Calculations on the aqueous cleavage of the Si-Si bond of Si(SiH3)(PH2)(OH)-SiH3 (a cluster model of silicon with phosphorus) by water (associative pathway in pure water, 3 extra explicit H2O) with ωB97M-V/C-PCM//B3LYP-D4 (remark: this method missed its lab check; the change with temperature is unreliable) yield a log10 of the Eyring rate per bond in s⁻¹ (80 °C, in pure water) of -6.0 and a log10 of the Eyring rate per bond in s⁻¹ (160 °C, in pure water) of -4.2.
With HSE06 hybrid DFT, we obtain for Cr_Mo–V_S complex in free-standing monolayer 2H-MoS$_2$ (remark: such values missed their lab check) a transition level above valence band (-1/-2) of 2.59 eV, a transition level below conduction band (-1/-2) of -0.37 eV and a transition level relative to the vacuum level (-1/-2) of -3.78 eV.
With LAK on r2SCAN geometries, we obtain for a Ga atom (bonded to 5 O; 3.88 Å from the defect) at interstitial H (charge +1; as a hydroxyl; nearest metals Ga at 2.4 Å, Ga at 2.5 Å, Ga at 2.6 Å, Ga at 2.7 Å and Ga at 3.2 Å) in amorphous form of Ga$_2$O$_3$ (remark: such values missed their lab check; a learned potential made the glass) a quadrupole coupling C_Q of ⁷¹Ga of -24.1 MHz.
Calculations on cubic VIr$_3$ (Pm-3m, no. 221) (r2SCAN-relaxed structure) with r2SCAN + Boltzmann transport with a constant relaxation time (remark: this method missed its lab check on Hall coefficients for a constant mean free path) yield an ordinary weak-field Hall coefficient at 295 K (negative if electron-like) of 3.20 ×10⁻¹⁰ m³/C.
Calculations on the reaction of HF with Ga(OH)$_2$(H$_2$O)–PH$_2$ (model compound for GaP) that cleaves the Ga–P linkage in aqueous solution (4 additional explicit water molecules, 1 M etchant, pathway in which the metal first binds the incoming group) with ωB97M-V/SMD//B3LYP-D4 (remark: this method missed its lab check; the change with temperature is unreliable; the metal has fewer neighbors than in many solids, so may react far more easily than its film; the metal may hold too few waters; ωB97M-V's barriers on metals are below measured ones) yield a Gibbs energy barrier at 80 °C (largest rise from the reactants or any minimum reached first, even off the path) of 73.7 kJ/mol and a log10 of the Eyring rate per bond in s⁻¹ (80 °C, 1 mol/L of etchant) of 2.0.
Calculations on the EI fragmentation BaO + e⁻ → O⁺ + Ba + 2e⁻ in the gas phase with r2SCAN-D4//ωB97X-D3(BJ) (remark: not checked against measurements) yield a thermochemical threshold energy at 0 K of 19.90 eV.
With rev-vdW-DF2, we obtain for an ordered monolayer of the thiol C12H23F3S (R-SH → RS* + ½ H2, R = 12,12,12-trifluorododecyl) on clean Cu(111) (4.55 × 10¹⁴ molecules/cm², 1 per cell) (remark: this kind of calculation missed its lab check; without the metal adatoms that real thiolates bind; such changes were mostly too negative) a change in work function on coating of 0.09 eV.
Calculations on Cl transfer from adsorbed SiCl$_3$F to the Mo/Si-terminated tetragonal MoSi$_2$(110) surface to give SiCl$_2$F* and Cl* with optB88-vdW//rev-vdW-DF2 (remark: the same calculation in rev-vdW-DF2 missed its lab check; the saddle has no imaginary mode on a rigid slab; the barrier may be too low, as DFT didn't follow the whole path) yield an activation barrier from the adsorbed reactant of 0.42 eV and an energy of the transition state relative to the gas-phase reactant of -1.39 eV.
Calculations on the dissociation of gas-phase BF$_2$(OH)⁺ into BF(OH)⁺ and F with ωB97M-V//ωB97X-D3(BJ) (remark: not checked against measurements) yield a dissociation energy at 0 K of 1.90 eV.
With HSE06 on r2SCAN+rVV10 geometries, we obtain for wurtzite AlN co-doped with Mg (4.17% of cation sites) and Ti (4.17% of cation sites) (σ = 0, Al$_{44}$Mg$_2$Ti$_2$N$_{48}$ SQS (one configuration), homogeneous P reversal, wurtzite → h-BN-like → inverted wurtzite) (remark: not checked against measurements) a switching barrier of 185.0 meV per formula unit.
Calculations on N on S's site in wurtzite CdS (P63mc) with HSE06 hybrid DFT (remark: a charge may not be stable; not checked against measurements) yield a transition level above valence band (+3/+2) of 0.12 eV and a transition level below conduction band (+3/+2) of 2.11 eV.
Calculations on tetragonal (P42/nmc) HfO2 with Y on 6.25% of the cation sites and Ta on 6.25% of the cation sites (clamped to the polar phase's (001) plane at 0% biaxial strain, in its own lowest orientation, one quasi-random Hf28Y2Ta2O64 cell) with DFT-LDA (remark: not checked against measurements; the tetragonal cell is distorted, and is tetragonal only on average) yield a mean optical permittivity of 5.18.
With r2SCAN+rVV10, we obtain for a C atom (in C3H8HfN; bonded to 3 H and N) of the adsorbed product of the step O-H* + (O)2Hf(NEtMe)2* → (O)3Hf(NEtMe)* + HNEtMe (earlier: Hf(NEtMe)4 binds at O-H and loses NEtMe as HNEtMe, then the grafted group loses NEtMe as HNEtMe to another O-H) on amorphous SiO2 with 4.1 OH per nm² (coverage 0.69 per nm²) (remark: one small patch, and a learned potential made the glass; the surface is metastable, as it has a lower form; the product may have lower forms) a shortest bond length C-H of 1.09 Å, a longest bond length C-H of 1.10 Å, a bond length C-N of 1.45 Å and a height above the adsorbate-free surface's top heavy atom of 2.8 Å.
Calculations on a Ga atom (neighbours O at 1.83, 1.85 and 1.92 Å; H at 1.57 Å; nearest metal Ga at 2.88 Å; 1.57 Å from the defect) at an O vacancy holding one H (charge -1; as H on metal; the missing O was bonded to 1 In and 3 Ga; nearest metals Ga at 1.8 Å, Ga at 2.2 Å, In at 2.2 Å, Ga at 2.4 Å and Ga at 3.0 Å) in non-crystalline In–Ga–Zn oxide with [In]:[Ga]:[Zn] = 1:3:2 with r2SCAN meta-GGA (remark: such values missed their lab check; a learned potential made the glass; metals trap two of the electrons, and in HSE06 such forms are almost never as stable as charge +1; includes a lasting rearrangement of the glass) yield a quadrupole coupling C_Q of ⁷¹Ga of 20.6 MHz and a field-gradient asymmetry η of 0.47.
Calculations on a short-circuited thin-film capacitor of (001)-oriented P4mm PbTiO$_3$ contacted by the SrO planes of two SrRuO$_3$(001) electrodes (17 cation planes thick, ending in TiO2, cubic perovskite SrRuO3 strained to fit the film, abrupt single-domain model, with Sn in place of all the outermost cations at its top interface, polarized toward the top interface) with r2SCAN+rVV10 (remark: not checked against measurements; a band edge is near the Fermi level in r2SCAN+rVV10, so carriers may spill into the film) yield an out-of-plane zero-field polarization of the structure in the film's middle of 36.9 μC/cm².
With LAK on r2SCAN geometries, we obtain for a Zn atom (bonded to 5 O; 3.54 Å from the defect) at interstitial H (charge +1; as a hydroxyl; nearest metals Ga at 2.3 Å, Ga at 2.5 Å, Zn at 2.7 Å, Ga at 3.3 Å and In at 3.3 Å) in non-crystalline In–Ga–Zn oxide with [In]:[Ga]:[Zn] = 2:1:2 (remark: such values missed their lab check; a learned potential made the glass; includes a lasting rearrangement of the glass) a quadrupole coupling C_Q of ⁶⁷Zn of -25.2 MHz.
With RPBE//r2SCAN+rVV10, we obtain for a neutral P atom on Si's site in H-covered 3C-SiC(001)-2×1 (1.52 nm² cell) (remark: r2SCAN+rVV10 missed its lab check; a carrier lies partly on the slab's underside) a segregation energy from the ninth atomic layer to the top atomic layer (negative if favourable) of -0.20 eV, a segregation energy from the ninth atomic layer to the third atomic layer (between the dimer rows) (negative if favourable) of 0.24 eV, a segregation energy from the ninth atomic layer to the third atomic layer (under a dimer row) (negative if favourable) of 0.22 eV and a segregation energy from the ninth atomic layer to the top atomic layer, with that site's H gone to the gas as ½ H2 (negative if favourable) of -1.28 eV.
Calculations on the CH$_2$CHCHCO/Ir(211) adsorption system with detailed balance with unit sticking on optB88-vdW//rev-vdW-DF2 (remark: the same calculation in rev-vdW-DF2 missed its lab check on binding energies) yield a log10 of the desorption rate constant in s⁻¹ (200 °C) of -17.4, a log10 of the desorption rate constant in s⁻¹ (300 °C) of -11.2 and a log10 of the desorption rate constant in s⁻¹ (400 °C) of -6.8.
With HSE06 hybrid DFT, we obtain for Nb_W–V_S complex in free-standing monolayer 2H-WS$_2$ a most stable charge with Fermi level in mid gap of -1 e, a highest stable charge of 0.00 e and a lowest stable charge of -1 e.
Calculations on the reaction GeCl2(g) + H* → GeHCl2* (insertion in a surface bond) at a surface Ge atom next to Si on (2×1) phase of H-capped Si(001) (calculated in a cell of 2.36 square nanometers) with transition-state theory on HSE06-D3(BJ)//r2SCAN+rVV10 with a CCSD(T) cluster correction (remark: not checked against measurements) yield a log10 of the rate constant of crossing the barrier in s⁻¹ (from the adsorbed state, 800 °C) of 6.6 and a log10 of the rate constant of crossing the barrier in s⁻¹ (from the adsorbed state, 1000 °C) of 7.5.
Calculations on an O atom (bonded to 1 In, 1 Ga and 1 Zn at 1.83 to 2.09 Å) in InGaZnO$_4$ (amorphous, low density, 4.75 g/cm³) (defect-free, melt-quenched sample 2) with LAK on r2SCAN geometries (remark: such values missed their lab check; a learned potential made the glass) yield a quadrupole coupling C_Q of ¹⁷O of 4.55 MHz.
With r2SCAN on HSE06 geometries, we obtain for a Cu$_\text{i}$ center in monoclinic HfO$_2$ (P2$_1$/c, no. 14) (charge 0, spin 1/2, about C1 symmetry, nucleus: Hf with 7 O at 2.08 to 2.30 Å and 1 Cu at 2.57 Å, 2.57 Å from the atom with the most spin) (remark: this charge is never the stable one) a net spin on the atom (in its Voronoi cell) of 0.150 electrons.
With harmonic transition-state theory on RPBE//rev-vdW-DF2, we obtain for the reaction CH2CO* + O* → CHCO* + OH* on W(110) a log10 of the forward rate constant in s⁻¹ (200 °C, per site at unit coverages) of -1.2, a log10 of the forward rate constant in s⁻¹ (300 °C, per site at unit coverages) of 1.4, a log10 of the forward rate constant in s⁻¹ (400 °C, per site at unit coverages) of 3.2 and a log10 of the backward rate constant in s⁻¹ (300 °C, per site at unit coverages) of 5.6.
With r2SCAN with semicore states, we obtain for an O atom (bonded to 2 Ga and 1 Zn at 1.88 to 2.06 Å) in non-crystalline In–Ga–Zn oxide with [In]:[Ga]:[Zn] = 4:2:3 (defect-free, melt-quenched sample 6) (remark: such values missed their lab check; a learned potential made the glass) a quadrupole coupling C_Q of ¹⁷O of 3.34 MHz.
With DFT (PBEsol), we obtain for As on N's site next to a vacancy of N in β-Si3N4 (P63/m) (in the lowest form on its migration path) (remark: not checked against measurements) a lowest principal value of the elastic dipole (positive if it expands the crystal) (charge +1, Fermi level at the valence band top) of 2.0 eV, a middle principal value of the elastic dipole (positive if it expands the crystal) (charge +1, Fermi level at the valence band top) of 17.3 eV and a highest principal value of the elastic dipole (positive if it expands the crystal) (charge +1, Fermi level at the valence band top) of 28.1 eV.
With r2SCAN meta-GGA, we obtain for Pd on La's site in hexagonal La2O3 (P-3m1) (remark: the spin is unsure) a unpaired electrons (charge +2) of 1, a unpaired electrons (charge +1) of 0.0, a unpaired electrons (charge -1) of 0.0, a unpaired electrons (charge -3) of 0.0 and a local moment on the Pd atom (charge +2, in its PAW sphere) of 0.47 μB.
Calculations on Hf$_{0.5}$Zr$_{0.5}$O$_2$:Sc (Pca2₁, 6.25% cation-site substitution, 1.56% of O sites vacant for charge balance) ((001)-oriented film at +2% biaxial strain, single Hf$_{15}$Zr$_{15}$Sc$_2$O$_{63}$ special quasirandom structure) with r2SCAN+rVV10 yield a volume per cation site of 34.46 Å³, a mean polar displacement of the anions from their fluorite sites of 0.252 Å and a mean in-plane stress (positive if tensile) of 8.2 GPa.
Calculations on wurtzite GaN co-doped with Mg (25% of cation sites) and Sn (25% of cation sites) (fully relaxed, single Ga$_{24}$Mg$_{12}$Sn$_{12}$N$_{48}$ SQS) with DFT-LDA (remark: not checked against measurements) yield a lattice constant a of 3.277 Å and a lattice constant c of 5.283 Å.
With ωB97M-V//ωB97X-D3(BJ), we obtain for the gas-phase dissociation MoO(NH2)2⁻ → Mo(NH2)2 + O⁻ (remark: not checked against measurements) a dissociation energy at 0 K of 5.97 eV.
With optB88-vdW//r2SCAN+rVV10, we obtain for the reaction Ru(PhEt)(Et-chd) → Ru(PhEt)* + Et-chd (Ru(PhEt)(Et-chd) = (1-ethyl-1,4-cyclohexadiene)(ethylbenzene)ruthenium) on OH-terminated amorphous Al$_2$O$_3$ (7.2 OH nm⁻²) (cell footprint 1.11 nm²) (remark: r2SCAN+rVV10 missed its lab check on barriers; a lower path may exist; from a constrained structure, not a true saddle; one patch of a glass that a learned potential made; the slab has a lower form) an activation barrier (from the adsorbed state) of 2.50 eV and a transition-state energy (relative to the separated reactants) of 1.07 eV.
Calculations on an ordered monolayer of the thiol C11H24S (R-SH → RS* + ½ H2, R = undecyl) on bare Mo(110) (3.58 molecules per nm², 1 per cell) with r2SCAN+rVV10 on rev-vdW-DF2 geometries (remark: this kind of calculation missed its lab check; such changes were mostly too negative) yield a change in work function on coating of -1.59 eV.
Calculations on the aqueous equilibrium [La(NH3)(H2O)7]³⁺ + H2O ⇌ [La(NH3)(OH)(H2O)7]²⁺ + H⁺ with ωB97M-V/SMD//B3LYP-D4 with no outer waters and a literature proton hydration energy (remark: this method missed its lab check; the method's mean absolute error on like measurements is 4.1 log units) yield a pKa at 25 °C of 11.5 and a standard Gibbs energy of reaction at 25 °C of 65.4 kJ/mol.